With r2SCAN+D3(BJ)-ATM, we obtain for zirconium incorporated on the hafnium sublattice (ZrHf) in Pt₉Hf₂Sb (P4/mmm, No. 123) (1 in 4) a N(E) within ~0.4 eV of EF of 0.369 states/eV per atom.

Calculations on a thin (100)-oriented layer of Nb₃Ti₇ (about 13 Å thick (on the ordered crystal's own axes), with Zr for the outermost Ti) with PBEsol yield a WF of 3.59 eV.

Calculations on a sheet of Sb4STe5 with r²SCAN yield a valence band maximum below the vacuum level of 5.00 eV.

Calculations on a (110) slab of RuNb₅ (P4/mmm, No. 123) (4.5 Å film) with HSE06 yield a N(E) within ~0.2 eV of EF of 0.862 states/eV per atom.

With PBEsol, we obtain for a neutral zinc-site vacancy (VZn) in ZnRuSr₂O₆ (I4/m, No. 87) (40-atom cell, from the pure elements) a formation energy of 3.69 eV.

With r²SCAN, we obtain for a neutral scandium-on-copper antisite (ScCu) in AlZnCuSc (F4̄3m, No. 216) (32-atom cell, from the pure elements) a formation energy of 1.85 eV.

Calculations on In substituting for Al in V6MoAl (Pm-3) (1 in 4) with r²SCAN yield a N(E) within ~0.4 eV of EF of 1.006 states/eV per atom.

Calculations on a (010) slab of GaAu₂Mg₃Ca₂ (Cm, No. 8) (8.7 Å film) with r²SCAN yield a surface energy γ of 0.93 J/m^2.

Calculations on a (0001) slab of Au₃Mn (P6₃/mmc, No. 194) (7.0 Å film) with r²SCAN (remark: not the ground state) yield a surface energy γ of 0.93 J/m^2.

With PET-OMat-S (machine-learned potential), we obtain for ordered WSe₀.₂₅S₀.₅Te₁.₂₅ (Cm, No. 8) (remark: doubtful: it includes the strain energy of another functional's geometry) a W₄Se₃Te₅–W₄S₃Te₅ mixing energy (Cm endmembers as reference) of 0.572 meV atom⁻¹.

With r²SCAN, we obtain for carbon incorporated on the germanium sublattice (CGe) in Cu₂GeTe₃ (Cm, No. 8) (1 in 5) a lattice parameter a of 7.221 angstrom, a b of 12.48 angstrom, a c-axis length of 4.267 angstrom, an average nearest-neighbor distance at the 4-coordinate dopant site of 2.289 angstrom and a ΔV/V (per-atom volumes) of -3.582 %.

With DD-PBE0, we obtain for sulfur incorporated on the oxygen sublattice (SO) (site 3 of 3) in brownmillerite Al₂Ca₂O₅ (1 in 20) a theoretical largest energy gap near the Fermi level of 6.636 eV and a theoretical E_LUMO − E_HOMO of 6.636 eV.

Calculations on ordered Hf₀.₅Zr₀.₅WC₂ (C2/m, No. 12) with PET-MAD-S 1.6 (machine-learned potential) yield a formation energy from the elements of -0.52 eV atom⁻¹.

Calculations on the (10-10) surface of wurtzite CdTe (P63mc) (15.8 Å film) with vdW-DF-cx yield a valence band maximum below the vacuum level of 5.35 eV. Experimentally, CdTe (F-43m) has an ionisation energy of 5.72 eV.

With PBEsol, we obtain for phosphorus incorporated on the selenium sublattice (PSe) (site 3 of 3) in a sheet of Pt₃TeS₂Se₃ (1 in 9) (remark: doubtful) a WF of 4.94 eV.

Calculations on ordered MgSe₀.₅Te₀.₅ (R3̄m, No. 166) with HISS yield a theoretical electronic band gap of 1.52 eV.

Calculations on Ga5Al2P3Sb4 (Cm) with HISS+SOC yield a theoretical largest energy gap near the Fermi level of 0.240 eV and a theoretical E_LUMO − E_HOMO of 0.240 eV.

With rVV10, we obtain for a freestanding sheet of UB₂O₆ (C2, No. 5) (3 layers) a theoretical minimum direct band gap of 2.293 eV.

With GFN1-xTB (tight binding), we obtain for a neutral Si-on-C antisite (site 4 of 6) in Ge5Si3C6 (P1) (28-atom cell) a N(E) within ~0.4 eV of EF of 0.083 states/eV per atom.

Calculations on zirconium incorporated on the niobium sublattice (ZrNb) in IrNbSr (P4/nmm, No. 129) (1 in 8) with r²SCAN yield a lattice parameter a of 4.576 angstrom, a c-axis length of 7.335 angstrom, an average nearest-neighbor distance at the 4-coordinate dopant site of 2.650 angstrom and a ΔV/V (per-atom volumes) of 0.510 %.

With r²SCAN, we obtain for ordered Nb₂WSi₁.₅Ge₀.₅ (Amm2, No. 38) a theoretical electronic band gap of 0.00 eV.

With HSE06, we obtain for the (311) surface of Te (Pm-3m) (9.5 Å film) (remark: doubtful) a N(E) within ~0.2 eV of EF of 0.325 states/eV per atom.

With PBEsol, we obtain for a (101̄0) slab of Al₃AuY₃Ge₂ (P6̄2m, No. 189) (12.1 Å film) a WF of 2.97 eV.

With BEEF-vdW, we obtain for a neutral hydrogen-site vacancy (VH) in PdLiH (P4/mmm, No. 123) (48-atom cell) a N(E) within ~0.4 eV of EF of 0.143 states/eV per atom.

With HSEsol, we obtain for hafnium incorporated on the titanium sublattice (HfTi) (next to 4 Ga and 8 Ti) in GaTi₂ (Cmcm, No. 63) (1 in 24) a N(E) within ~0.4 eV of EF of 0.606 states/eV per atom.

With PBEsol, we obtain for a (100) slab of Ir₅Fe₄V₄ (I4/m, No. 87) (14.1 Å film) (remark: doubtful) a surface energy γ of 3.50 J/m^2.

Calculations on a substitutional oxygen impurity (OP) in a sheet of P (1 in 48) with HSE06 (remark: doubtful: the cell isn't fully relaxed) yield a ΔE_sub of -0.27 eV.

With r²SCAN, we obtain for Al₅NiTi (P4/mmm, No. 123) a N(E) within ~0.4 eV of EF of 0.439 states/eV per atom.

Calculations on cadmium incorporated on the lead sublattice (CdPb) (site 1 of 4) in Sn₃Pb₄S₆Se (Cm, No. 8) (1 in 12) with HSE06 yield a ΔE_sub of -0.07 eV.

With HSE06, we obtain for a neutral rubidium-site vacancy (VRb) in ferroelectric RDP (RbH₂PO₄) (32-atom cell, from the pure elements) (remark: doubtful: it includes the strain energy of another functional's geometry) a formation energy of 6.07 eV.

With LDA, we obtain for a (101) slab of FeTi₂ (I4/mmm, No. 139) (8.4 Å film) a N(E) within ~0.2 eV of EF of 0.963 states/eV per atom.

Calculations on HfTl₂Br₂I₄ (C2/m, No. 12) with N12-SX yield a theoretical electronic band gap of 3.12 eV.